Relaxed structures from a DFT study of Cr on Ga's site in GaP (F-43m)

They can include metastable forms and reference structures, such as a clean host or a free molecule. Learned potentials proposed many of the starting structures, and made any amorphous part.

A periodic cell (CrGa127P128, charge +1, net moment 2 μB), relaxed in r2SCAN:
256
Lattice="-10.9039 10.9039 10.9039 10.9039 -10.9039 10.9039 10.9039 10.9039 -10.9039" pbc="T T T"
Ga 10.882 8.173 -8.173
Ga 8.173 10.883 -8.173
P 6.812 6.813 -6.813
P 12.267 6.821 -6.821
P 9.54 9.54 -6.807
P 6.821 12.267 -6.821
Ga 10.897 5.454 -5.454
Ga 5.453 10.898 -5.454
Ga 5.448 5.449 -5.449
Ga 8.171 8.172 -5.444
P 6.812 4.087 -4.087
P 12.266 4.093 -4.093
P 4.086 6.812 -4.087
P 9.539 6.814 -4.086
P 6.813 9.54 -4.086
P 4.092 12.266 -4.093
Ga 5.452 2.723 -2.722
Ga 10.902 2.728 -2.728
Ga 16.348 2.732 -2.732
Ga 8.175 5.449 -2.723
Ga 2.722 5.453 -2.722
Ga 13.627 5.455 -2.728
Ga 5.449 8.176 -2.723
Ga 10.902 8.177 -2.723
Ga 2.727 10.903 -2.728
Ga 8.177 10.903 -2.723
Ga 5.454 13.627 -2.728
Ga 2.731 16.348 -2.732
P 6.817 1.363 -1.363
P 12.265 1.364 -1.364
P 17.71 1.364 -1.364
P 4.082 4.083 -1.363
P 9.541 4.089 -1.363
P 14.99 4.09 -1.364
P 1.362 6.818 -1.363
P 6.811 6.811 -1.362
P 12.266 6.815 -1.362
P 4.089 9.541 -1.363
P 9.539 9.54 -1.362
P 1.364 12.266 -1.364
P 6.814 12.267 -1.362
P 4.089 14.991 -1.364
P 1.363 17.711 -1.364
P 1.336 1.336 -1.337
Cr -0.001 0 0
Ga 5.461 0 0
Ga 10.903 0 0
Ga 16.346 0 0
Ga 2.73 2.73 0.021
Ga 8.18 2.727 0.001
Ga 13.626 2.727 -0.001
Ga -0.001 5.461 0
Ga 5.449 5.45 0.006
Ga 10.903 5.452 0
Ga 2.726 8.181 0.001
Ga 8.175 8.176 0.001
Ga -0.001 10.904 0
Ga 5.451 10.904 0
Ga 2.726 13.627 -0.001
Ga -0.001 16.346 0
P 1.336 -1.337 1.337
P -1.337 1.336 1.337
P 6.817 -1.363 1.363
P 12.265 -1.364 1.364
P 17.71 -1.364 1.364
P 4.096 1.364 1.364
P 9.541 1.364 1.364
P 14.989 1.363 1.363
P 1.363 4.097 1.364
P 6.817 4.09 1.364
P 12.266 4.089 1.363
P -1.364 6.818 1.363
P 4.089 6.817 1.364
P 9.54 6.815 1.363
P 1.364 9.542 1.364
P 6.814 9.541 1.363
P -1.365 12.266 1.365
P 4.088 12.266 1.363
P 1.362 14.99 1.363
P -1.364 17.711 1.364
Ga 5.452 -2.723 2.723
Ga 10.902 -2.728 2.728
Ga 16.348 -2.732 2.732
Ga 2.73 0.021 2.731
Ga 8.18 0.001 2.727
Ga 13.626 -0.001 2.727
Ga 0.02 2.73 2.731
Ga 5.459 2.732 2.732
Ga 10.904 2.728 2.728
Ga 16.354 2.723 2.723
Ga 13.631 5.449 2.724
Ga -2.723 5.453 2.723
Ga 2.731 5.459 2.732
Ga 8.18 5.455 2.728
Ga 0 8.181 2.727
Ga 5.454 8.18 2.728
Ga 10.904 8.177 2.723
Ga -2.729 10.903 2.728
Ga 2.727 10.905 2.728
Ga 8.177 10.905 2.723
Ga -0.002 13.627 2.727
Ga 5.448 13.632 2.724
Ga -2.733 16.348 2.732
Ga 2.722 16.355 2.723
P 6.812 -4.087 4.087
P 12.266 -4.093 4.093
P 4.082 -1.363 4.083
P 9.541 -1.363 4.089
P 14.99 -1.364 4.09
P 1.363 1.364 4.097
P 6.817 1.364 4.09
P 12.266 1.363 4.089
P -1.364 4.083 4.083
P 4.09 4.091 4.091
P 9.541 4.093 4.093
P 14.995 4.087 4.087
P -4.088 6.812 4.087
P 1.363 6.817 4.09
P 6.816 6.817 4.092
P 12.267 6.814 4.087
P -1.364 9.541 4.089
P 4.092 9.541 4.093
P 9.54 9.541 4.086
P -4.093 12.266 4.093
P 1.362 12.266 4.089
P 6.813 12.268 4.087
P -1.365 14.99 4.09
P 4.086 14.995 4.087
Ga 5.448 -5.449 5.449
Ga 8.175 -2.723 5.449
Ga 13.631 2.723 5.449
Ga -5.449 5.449 5.449
Ga -2.724 8.176 5.449
Ga 2.723 13.632 5.449
Ga 10.897 -5.454 5.454
Ga 2.722 -2.723 5.453
Ga 13.627 -2.728 5.455
Ga -0.001 0 5.462
Ga 5.449 0.006 5.45
Ga 10.903 0 5.452
Ga -2.723 2.723 5.453
Ga 2.731 2.732 5.46
Ga 8.18 2.728 5.455
Ga 0.005 5.45 5.45
Ga 5.454 5.455 5.455
Ga 10.909 5.454 5.454
Ga 2.727 8.18 5.455
Ga 8.181 8.181 5.451
Ga -5.455 10.898 5.454
Ga -0.001 10.904 5.452
Ga 5.453 10.91 5.454
Ga -2.729 13.627 5.455
P 6.812 -6.813 6.813
P 12.267 -6.821 6.821
P 4.086 -4.087 6.813
P 9.539 -4.087 6.814
P 1.362 -1.363 6.818
P 6.811 -1.363 6.811
P 12.266 -1.362 6.815
P -1.364 1.363 6.818
P 4.089 1.364 6.818
P 9.54 1.362 6.815
P -4.088 4.087 6.813
P 1.363 4.09 6.818
P 6.816 4.091 6.817
P 12.267 4.087 6.814
P -6.814 6.813 6.813
P -1.363 6.811 6.811
P 4.091 6.817 6.817
P 9.54 6.821 6.821
P -4.087 9.54 6.814
P 1.362 9.541 6.815
P 6.82 9.541 6.821
P -6.822 12.267 6.821
P -1.363 12.267 6.815
P 4.086 12.268 6.814
Ga 10.882 -8.173 8.174
Ga 8.171 -5.444 8.172
Ga 5.449 -2.723 8.176
Ga 10.902 -2.723 8.177
Ga 2.726 0.001 8.181
Ga 8.175 0.001 8.176
Ga 0 2.727 8.181
Ga 5.454 2.728 8.181
Ga 10.904 2.723 8.177
Ga -2.724 5.449 8.176
Ga 2.727 5.455 8.181
Ga 8.181 5.451 8.181
Ga -5.445 8.172 8.172
Ga 0 8.176 8.176
Ga 5.45 8.181 8.181
Ga 10.924 8.173 8.173
Ga -8.174 10.883 8.173
Ga -2.724 10.903 8.177
Ga 2.722 10.905 8.177
Ga 8.173 10.925 8.173
P 9.54 -6.807 9.54
P 6.813 -4.087 9.54
P 4.089 -1.363 9.542
P 9.539 -1.362 9.54
P 1.364 1.364 9.542
P 6.814 1.362 9.541
P -1.364 4.089 9.542
P 4.092 4.093 9.542
P 9.54 4.086 9.541
P -4.087 6.814 9.54
P 1.362 6.815 9.541
P 6.82 6.821 9.541
P -6.808 9.54 9.54
P -1.362 9.54 9.54
P 4.085 9.541 9.541
P 9.567 9.567 9.567
Ga 8.173 -8.173 10.883
Ga 5.453 -5.454 10.898
Ga 2.727 -2.728 10.903
Ga 8.177 -2.723 10.903
Ga -0.001 0 10.904
Ga 5.451 0 10.904
Ga -2.729 2.728 10.903
Ga 2.727 2.728 10.905
Ga 8.177 2.723 10.905
Ga -5.455 5.454 10.898
Ga -0.001 5.452 10.904
Ga 5.453 5.454 10.91
Ga -8.174 8.173 10.883
Ga -2.724 8.177 10.903
Ga 2.722 8.177 10.905
Ga 8.173 8.173 10.925
P 6.82 -6.821 12.267
P 4.092 -4.093 12.267
P 1.364 -1.364 12.266
P 6.814 -1.362 12.267
P -1.365 1.364 12.266
P 4.088 1.363 12.267
P -4.093 4.093 12.267
P 1.362 4.089 12.267
P 6.813 4.087 12.268
P -6.822 6.821 12.267
P -1.363 6.815 12.267
P 4.086 6.814 12.268
Ga 5.454 -2.728 13.628
Ga 2.726 -0.001 13.627
Ga -0.002 2.727 13.627
Ga 5.448 2.723 13.632
Ga 2.723 5.449 13.632
Ga -2.729 5.455 13.628
P 4.089 -1.364 14.991
P 1.362 1.363 14.99
P -1.365 4.09 14.991
P 4.086 4.087 14.996
Ga 2.731 -2.732 16.348
Ga -0.001 0 16.347
Ga -2.733 2.732 16.348
Ga 2.722 2.723 16.355
P 1.363 -1.364 17.711
P -1.364 1.364 17.711

A periodic cell (CrGa127P128, net moment 3 μB), relaxed in r2SCAN:
256
Lattice="-10.9039 10.9039 10.9039 10.9039 -10.9039 10.9039 10.9039 10.9039 -10.9039" pbc="T T T"
P 9.539 9.54 -6.823
Ga 5.452 5.452 -5.451
Ga 8.178 8.179 -5.457
P 6.82 4.092 -4.091
P 12.266 4.094 -4.093
P 4.092 6.821 -4.091
P 9.543 6.818 -4.093
P 6.817 9.543 -4.093
P 4.093 12.266 -4.093
Ga 5.46 2.733 -2.726
Ga 10.904 2.73 -2.728
Ga 16.354 2.726 -2.724
Ga 2.732 5.461 -2.726
Ga 8.182 5.456 -2.728
Ga 13.629 5.455 -2.729
Ga 5.456 8.183 -2.728
Ga 10.905 8.18 -2.729
Ga 2.729 10.904 -2.728
Ga 8.18 10.906 -2.729
Ga 5.455 13.629 -2.729
Ga 2.725 16.355 -2.724
P 6.819 1.365 -1.363
P 12.266 1.366 -1.363
P 17.714 1.36 -1.36
P 4.128 4.128 -1.369
P 9.543 4.092 -1.363
P 14.991 4.091 -1.364
P 1.365 6.819 -1.363
P 6.831 6.831 -1.365
P 12.267 6.817 -1.364
P 4.092 9.543 -1.363
P 9.545 9.546 -1.365
P 1.365 12.266 -1.363
P 6.816 12.267 -1.364
P 4.09 14.991 -1.364
P 1.359 17.715 -1.36
P 1.426 1.426 -1.317
Ga 5.456 0.004 0.001
Ga 10.903 0 -0.001
Ga 8.18 2.729 0
Ga 13.628 2.729 0.001
Ga 2.784 2.785 0.006
Ga 0.004 5.457 0.001
Ga 5.477 5.477 0.003
Ga 10.905 5.455 0.001
Ga 2.729 8.181 0
Ga 8.187 8.188 0.002
Ga -0.001 10.904 -0.001
Ga 5.455 10.905 0.001
Ga 2.728 13.629 0.001
P 1.319 -1.32 1.323
P -1.32 1.32 1.323
P 6.817 -1.363 1.362
P 12.265 -1.364 1.363
P 4.101 1.375 1.363
P 9.542 1.364 1.363
P 14.99 1.363 1.362
P 1.374 4.101 1.363
P 6.822 4.095 1.365
P 12.266 4.092 1.366
P -1.364 6.817 1.362
P 4.095 6.822 1.365
P 9.544 6.819 1.366
P 1.363 9.542 1.363
P 6.819 9.545 1.366
P -1.364 12.266 1.363
P 4.092 12.267 1.366
P 1.363 14.991 1.362
Ga 5.449 -2.723 2.723
Ga 10.903 -2.727 2.727
Ga 16.346 -2.73 2.729
Ga 2.715 0.008 2.7
Ga 8.179 -0.001 2.725
Ga 13.628 0.001 2.725
Ga 19.092 -0.008 2.7
Ga 0.007 2.716 2.7
Ga 5.46 2.73 2.729
Ga 10.904 2.727 2.727
Ga 16.358 2.723 2.723
Ga -2.724 5.45 2.723
Ga 2.73 5.461 2.729
Ga 8.182 5.455 2.729
Ga 13.63 5.454 2.73
Ga -0.001 8.18 2.725
Ga 5.455 8.183 2.729
Ga 10.905 8.18 2.733
Ga -2.728 10.903 2.727
Ga 2.727 10.904 2.727
Ga 8.179 10.906 2.733
Ga 0 13.628 2.725
Ga 5.454 13.63 2.73
Ga -2.731 16.347 2.729
Ga 2.723 16.358 2.723
Ga -0.008 19.092 2.7
P 6.812 -4.088 4.088
P 12.265 -4.089 4.092
P 4.08 -1.357 4.074
P 9.541 -1.363 4.089
P 14.989 -1.362 4.089
P 1.364 1.364 4.081
P 6.818 1.362 4.089
P 12.266 1.363 4.089
P 17.727 1.357 4.074
P -1.358 4.08 4.074
P 4.09 4.091 4.088
P 9.542 4.089 4.092
P 14.995 4.088 4.088
P -4.089 6.812 4.088
P 1.362 6.819 4.089
P 6.815 6.816 4.091
P 12.268 6.818 4.098
P -1.364 9.541 4.089
P 4.089 9.542 4.092
P 9.542 9.543 4.097
P -4.09 12.266 4.092
P 1.363 12.267 4.089
P 6.818 12.268 4.098
P -1.363 14.989 4.089
P 4.087 14.996 4.088
P 1.357 17.728 4.074
Ga 2.722 -2.723 5.441
Ga -0.001 0 5.442
Ga 5.446 0.001 5.444
Ga 16.361 -0.001 5.444
Ga -2.723 2.723 5.441
Ga 2.724 2.725 5.447
Ga 0 5.446 5.444
Ga -0.001 16.361 5.444
Ga 5.451 -5.452 5.452
Ga 10.902 -5.451 5.456
Ga 8.176 -2.725 5.451
Ga 13.628 -2.724 5.453
Ga 10.903 0 5.452
Ga 8.179 2.724 5.453
Ga 13.631 2.725 5.451
Ga -5.453 5.452 5.452
Ga 5.451 5.451 5.452
Ga 10.904 5.451 5.456
Ga -2.726 8.176 5.451
Ga 2.723 8.179 5.453
Ga 8.177 8.177 5.456
Ga -5.452 10.903 5.456
Ga -0.001 10.904 5.452
Ga 5.451 10.905 5.456
Ga -2.724 13.629 5.453
Ga 2.725 13.632 5.451
P 6.814 -6.815 6.819
P 12.271 -6.811 6.819
P 4.085 -4.086 6.809
P 9.539 -4.087 6.816
P 1.361 -1.362 6.809
P 6.81 -1.362 6.811
P 12.266 -1.362 6.816
P -1.363 1.362 6.809
P 4.085 1.361 6.811
P 9.541 1.362 6.816
P -4.086 4.086 6.809
P 1.36 4.086 6.811
P 6.811 4.083 6.813
P 12.268 4.087 6.816
P -6.815 6.815 6.819
P -1.363 6.81 6.811
P 4.082 6.812 6.813
P 9.535 6.811 6.819
P -4.088 9.539 6.816
P 1.361 9.541 6.816
P 6.81 9.536 6.819
P -6.811 12.272 6.819
P -1.362 12.267 6.816
P 4.087 12.268 6.816
Ga 10.919 -8.174 8.195
Ga 8.178 -5.451 8.18
Ga 5.448 -2.725 8.175
Ga 10.903 -2.724 8.179
Ga 2.723 -0.002 8.175
Ga 8.174 -0.001 8.176
Ga -0.002 2.724 8.175
Ga 5.447 2.721 8.176
Ga 10.904 2.724 8.179
Ga -2.726 5.449 8.175
Ga 2.72 5.448 8.176
Ga 8.171 5.443 8.178
Ga -5.451 8.178 8.18
Ga -0.001 8.174 8.176
Ga 5.443 8.171 8.178
Ga 10.888 8.174 8.195
Ga -8.174 10.92 8.195
Ga -2.725 10.903 8.179
Ga 2.724 10.905 8.179
Ga 8.173 10.888 8.196
P 9.544 -6.811 9.544
P 6.813 -4.087 9.54
P 4.086 -1.363 9.54
P 9.538 -1.362 9.541
P 1.358 1.358 9.539
P 6.811 1.36 9.541
P -1.364 4.087 9.54
P 4.072 4.072 9.539
P 9.538 4.084 9.541
P -4.088 6.813 9.54
P 1.36 6.811 9.541
P 6.775 6.776 9.535
P -6.811 9.544 9.544
P -1.363 9.538 9.541
P 4.084 9.539 9.541
P 9.477 9.478 9.587
Ga 8.191 -8.191 10.9
Ga 5.455 -5.456 10.902
Ga 2.726 -2.727 10.905
Ga 8.175 -2.725 10.905
Ga -0.001 0 10.906
Ga 5.448 -0.001 10.905
Ga -2.728 2.727 10.905
Ga 2.715 2.716 10.906
Ga 8.174 2.723 10.904
Ga -0.002 5.449 10.905
Ga 5.426 5.427 10.907
Ga 10.899 5.447 10.905
Ga -5.457 5.456 10.902
Ga 8.119 8.119 10.91
Ga -8.192 8.192 10.9
Ga -2.725 8.175 10.905
Ga 2.722 8.175 10.904
Ga 5.447 10.9 10.905
P 6.824 -6.824 12.264
P 4.091 -4.092 12.268
P 1.363 -1.364 12.27
P 6.811 -1.363 12.27
P -1.364 1.364 12.27
P 4.084 1.359 12.27
P -4.092 4.092 12.268
P 1.359 4.085 12.27
P 6.808 4.082 12.269
P -6.825 6.824 12.264
P -1.364 6.812 12.27
P 4.081 6.809 12.269
P 9.529 6.802 12.266
P 6.802 9.529 12.267
Ga 5.449 -2.726 13.634
Ga 2.723 -0.002 13.637
Ga -0.002 2.724 13.637
Ga 5.448 2.721 13.633
Ga -2.727 5.45 13.634
Ga 2.721 5.449 13.633
P 4.085 -1.364 15.002
P 1.361 1.361 15.001
P -1.365 4.086 15.002
P 4.088 4.088 14.995
P 6.813 6.813 14.992
Ga 2.72 -2.72 16.373
Ga -0.001 0 16.37
Ga -2.721 2.72 16.373
Ga 2.726 2.727 16.36
P 1.356 -1.357 17.745
P -1.357 1.357 17.745
Cr -0.001 0 21.691

A periodic cell (CrGa127P128, charge -1, net moment 4 μB), relaxed in r2SCAN:
256
Lattice="-10.9039 10.9039 10.9039 10.9039 -10.9039 10.9039 10.9039 10.9039 -10.9039" pbc="T T T"
P 12.217 9.5 -9.499
Ga 8.22 10.933 -8.185
Ga 10.917 8.142 -8.142
P 6.821 6.816 -6.816
P 12.27 6.78 -6.78
P 9.545 9.534 -6.808
P 6.821 12.267 -6.81
Ga 5.455 5.456 -5.456
Ga 8.183 8.181 -5.451
Ga 5.458 10.909 -5.453
Ga 10.905 5.43 -5.43
Ga 13.631 8.171 -5.447
P 6.81 4.088 -4.088
P 12.27 4.072 -4.072
P 4.092 6.821 -4.093
P 9.54 6.809 -4.084
P 6.816 9.542 -4.087
P 12.266 9.538 -4.086
P 4.09 12.266 -4.088
Ga 5.438 2.727 -2.727
Ga 10.903 2.715 -2.715
Ga 16.383 2.713 -2.713
Ga 8.175 5.449 -2.724
Ga 13.637 5.443 -2.72
Ga 5.453 8.181 -2.727
Ga 10.906 8.173 -2.725
Ga 8.179 10.905 -2.726
Ga 5.45 13.631 -2.723
P 6.798 1.361 -1.36
P 12.272 1.358 -1.358
P 17.759 1.357 -1.357
P 4.081 4.093 -1.363
P 9.536 4.083 -1.36
P 15.006 4.082 -1.361
P 6.813 6.815 -1.362
P 12.269 6.809 -1.361
P 4.088 9.542 -1.363
P 9.542 9.539 -1.362
P 6.815 12.267 -1.362
P 4.087 14.991 -1.362
Cr -0.001 0 0
Ga 5.419 0 0
Ga 10.903 0 0
Ga 16.388 0 0
Ga 2.683 2.719 -0.029
Ga 8.166 2.721 -0.001
Ga 13.641 2.721 0.002
Ga 10.903 5.446 0
Ga -0.001 5.451 0
Ga 5.445 5.451 -0.005
Ga 2.723 8.178 -0.001
Ga 8.178 8.176 -0.001
Ga 13.629 8.176 0.001
Ga -0.001 10.904 0
Ga 5.451 10.904 0
Ga 2.723 13.63 0.001
Ga -0.001 16.357 0
Ga 5.445 16.357 0.005
Ga 2.683 19.089 0.029
P 6.798 -1.361 1.361
P 12.272 -1.358 1.358
P 17.759 -1.357 1.357
P -1.314 1.404 1.405
P 4.048 1.357 1.357
P 9.534 1.358 1.358
P 15.009 1.361 1.361
P 1.358 4.095 1.37
P 6.801 4.082 1.361
P 12.271 4.083 1.36
P -1.364 6.818 1.366
P 4.087 6.817 1.362
P 9.538 6.809 1.362
P 1.361 9.541 1.365
P 6.815 9.541 1.362
P 12.265 9.539 1.363
P -1.362 12.267 1.365
P 4.088 12.266 1.363
P 1.362 14.99 1.366
P 6.813 14.992 1.362
P -1.359 17.713 1.37
P 4.081 17.715 1.363
Ga 5.438 -2.727 2.728
Ga 10.903 -2.715 2.716
Ga 16.383 -2.713 2.713
Ga 2.683 -0.029 2.719
Ga 8.166 -0.001 2.721
Ga 13.641 0.001 2.721
Ga 5.423 2.713 2.713
Ga 10.904 2.715 2.716
Ga 16.368 2.727 2.728
Ga 8.169 5.443 2.72
Ga 13.632 5.449 2.724
Ga -2.728 5.456 2.733
Ga 2.72 5.453 2.723
Ga -0.003 8.179 2.731
Ga 5.45 8.177 2.723
Ga 10.901 8.173 2.726
Ga -2.726 10.905 2.728
Ga 2.725 10.903 2.728
Ga 8.179 10.903 2.726
Ga 0.002 13.629 2.731
Ga 5.453 13.627 2.727
Ga -2.721 16.355 2.723
Ga 2.727 16.351 2.733
Ga -0.015 2.762 2.762
P 6.81 -4.088 4.088
P 12.27 -4.072 4.072
P 4.081 -1.363 4.093
P 9.536 -1.36 4.083
P 15.006 -1.361 4.082
P 1.358 1.37 4.095
P 6.801 1.361 4.082
P 12.271 1.36 4.083
P -1.367 4.124 4.124
P 4.081 4.088 4.088
P 9.536 4.072 4.072
P 14.996 4.088 4.088
P -4.093 6.821 4.094
P 1.363 6.82 4.095
P 6.811 6.811 4.083
P 12.267 6.809 4.084
P -1.366 9.543 4.095
P 4.09 9.542 4.089
P 9.54 9.538 4.087
P -4.091 12.266 4.089
P 1.365 12.265 4.095
P 6.816 12.266 4.087
P -1.364 14.988 4.095
P 4.092 14.987 4.093
Ga 10.905 -5.43 5.43
Ga 8.175 -2.724 5.45
Ga 13.637 -2.72 5.443
Ga 10.903 0 5.446
Ga 8.169 2.72 5.443
Ga 13.632 2.724 5.45
Ga 5.448 5.448 5.448
Ga 10.901 5.43 5.43
Ga 8.176 8.171 5.448
Ga 5.455 -5.456 5.456
Ga -0.001 0 5.451
Ga 5.445 -0.005 5.451
Ga -2.728 2.733 5.457
Ga 2.72 2.723 5.453
Ga -5.456 5.456 5.456
Ga -0.003 5.474 5.474
Ga -2.735 8.184 5.461
Ga 2.728 8.18 5.455
Ga 13.624 8.181 5.451
Ga -0.001 10.904 5.458
Ga 5.458 10.899 5.453
Ga -2.729 13.628 5.455
Ga 2.733 13.624 5.461
P 6.821 -6.816 6.816
P 12.27 -6.78 6.78
P 4.092 -4.093 6.821
P 9.54 -4.084 6.809
P 6.813 -1.362 6.816
P 12.269 -1.361 6.809
P -1.363 1.366 6.818
P 4.087 1.362 6.817
P 9.538 1.361 6.809
P -4.093 4.093 6.821
P 1.363 4.095 6.82
P 6.811 4.083 6.811
P 12.267 4.084 6.809
P -1.368 6.832 6.832
P 4.092 6.816 6.816
P 9.537 6.78 6.78
P 14.985 6.816 6.816
P -4.103 9.543 6.822
P 1.367 9.544 6.821
P 6.821 9.541 6.811
P 12.262 9.534 6.809
P -1.368 12.264 6.821
P 4.102 12.265 6.822
Ga 10.917 -8.142 8.143
Ga 10.889 8.142 8.143
Ga 8.183 -5.451 8.181
Ga 13.631 -5.447 8.171
Ga 5.453 -2.727 8.181
Ga 10.906 -2.725 8.174
Ga 2.723 -0.001 8.178
Ga 8.178 -0.001 8.177
Ga 13.629 0.001 8.177
Ga -0.003 2.73 8.179
Ga 5.45 2.723 8.177
Ga 10.901 2.725 8.174
Ga 8.176 5.447 8.171
Ga -2.735 5.461 8.184
Ga 2.728 5.455 8.18
Ga 13.624 5.451 8.181
Ga -5.481 8.191 8.191
Ga 0 8.188 8.189
Ga 5.464 8.177 8.177
Ga -2.738 10.905 8.183
Ga 2.737 10.903 8.183
Ga 8.22 10.875 8.185
P 12.217 -9.5 9.5
P 9.545 -6.809 9.535
P 6.816 -4.087 9.542
P 12.266 -4.086 9.538
P 4.088 -1.363 9.542
P 9.542 -1.363 9.54
P 1.361 1.365 9.541
P 6.815 1.362 9.541
P 12.265 1.363 9.54
P -1.366 4.095 9.543
P 4.09 4.088 9.542
P 9.54 4.086 9.538
P -4.103 6.822 9.543
P 1.367 6.821 9.544
P 6.821 6.811 9.541
P 12.262 6.809 9.535
P -6.856 9.547 9.547
P -1.37 9.546 9.546
P 4.105 9.543 9.544
P 9.589 9.499 9.5
Ga 8.22 -8.185 10.933
Ga 5.458 -5.453 10.909
Ga 8.179 -2.726 10.905
Ga -0.001 0 10.904
Ga 5.451 0 10.904
Ga -2.726 2.727 10.905
Ga 2.725 2.727 10.903
Ga 8.179 2.726 10.903
Ga -0.001 5.458 10.904
Ga 5.458 5.453 10.899
Ga -2.738 8.183 10.906
Ga 2.737 8.183 10.903
Ga 8.22 8.185 10.875
P 6.821 -6.811 12.267
P 4.09 -4.089 12.266
P 6.815 -1.362 12.267
P -1.362 1.365 12.267
P 4.087 1.363 12.266
P 1.365 4.095 12.266
P 6.816 4.087 12.266
P -1.368 6.821 12.264
P 4.102 6.822 12.265
Ga 5.45 -2.723 13.631
Ga 2.723 0.001 13.63
Ga 0.002 2.73 13.63
Ga 5.453 2.727 13.627
Ga -2.729 5.455 13.628
Ga 2.733 5.461 13.624
P 4.087 -1.362 14.991
P 1.362 1.366 14.991
P -1.364 4.095 14.988
P 4.092 4.093 14.987
Ga -0.001 0 16.357
Ga 5.445 0.005 16.357
Ga -2.721 2.723 16.355
Ga 2.727 2.733 16.352
P -1.359 1.369 17.713
P 4.081 1.363 17.715
Ga 2.683 0.029 19.089
